Calculated properties

NbO (niobium(II) oxide) [#221], +0.5% strain applied along the [111] axis by PET-MAD-S 1.6 (machine-learned potential) -> strain energy per atom 0.242 meV/atom, uniaxial normal stress (compression negative) 1.161 GPa
Ga5PAsSb3 [#160], biaxially strained by +0.8% in the (10-10) plane by HSE06 -> strain energy per atom 1.366 meV/atom, mean in-plane normal stress in the tension-positive convention 1.036 GPa
GeSi4C4Sn [#82], +1.5% strain applied along the [001] axis by r2SCAN -> strain energy per atom 2.225 meV/atom, uniaxial normal stress (compression negative) 3.661 GPa
Sc3InN4 [P4/mmm], +1.5% uniaxial strain along [001], other dimensions held by r2SCAN -> strain energy per atom 2.522 meV/atom, uniaxial normal stress (compression negative) 4.881 GPa
3R-copper indium oxide, [0001] axis strained by +1%, remaining dimensions unchanged by r2SCAN-L -> strain energy per atom 1.010 meV/atom, uniaxial normal stress (compression negative) 3.134 GPa
Ba4BiAsO8 [#65], +1.5% strain applied along the [100] axis by MACE-MPA-0 (machine-learned potential) -> strain energy per atom 1.127 meV/atom, uniaxial normal stress (compression negative) 1.345 GPa
AlSb (aluminium antimonide), biaxially strained by +0.8% in the (110) plane by PBEsol -> strain energy per atom 1.220 meV/atom, mean in-plane normal stress in the tension-positive convention 0.856 GPa
CuPS3 [#136], [001] axis strained by +3.6%, remaining dimensions unchanged by r2SCAN+D4 -> strain energy per atom 7.803 meV/atom, uniaxial normal stress (compression negative) 3.368 GPa
Hg2ZnSeTe2 [#44], -3.6% strain applied along the [100] axis by r2SCAN -> strain energy per atom 6.240 meV/atom, uniaxial normal stress (compression negative) -1.808 GPa
Cu2CdSnS2Se2 [#5], biaxially strained by +0.75% in the (001) plane by PBEsol -> strain energy per atom 0.633 meV/atom, mean in-plane normal stress in the tension-positive convention 0.620 GPa
GaAl3P3Sb [#8], [010] axis strained by -3%, remaining dimensions unchanged by GFN1-xTB (tight binding) -> strain energy per atom 8.113 meV/atom, uniaxial normal stress (compression negative) -3.987 GPa
coesite (silicon(IV) oxide), biaxially strained by -0.5% in the (010) plane by PBEsol -> strain energy per atom 0.409 meV/atom, mean in-plane normal stress in the tension-positive convention -1.124 GPa
ZnPd2Cu [#225], +1.6% biaxial strain parallel to (110), zero out-of-plane strain by CHGNet 0.3.0 (machine-learned potential) -> strain energy per atom 6.180 meV/atom, mean in-plane normal stress in the tension-positive convention 4.213 GPa
rhombohedral perovskite lanthanum aluminium oxide, -1.6% strain applied along the [0001] axis by PBEsol -> strain energy per atom 3.267 meV/atom, uniaxial normal stress (compression negative) -6.108 GPa
Cs3H2F [#71], +1.5% biaxial strain parallel to (001), zero out-of-plane strain by r2SCAN+D3(BJ) -> strain energy per atom 1.341 meV/atom, mean in-plane normal stress in the tension-positive convention 0.470 GPa
cristobalite-type boron arsenate, biaxially strained by -2.4% in the (110) plane by r2SCAN -> strain energy per atom 6.400 meV/atom, mean in-plane normal stress in the tension-positive convention -3.354 GPa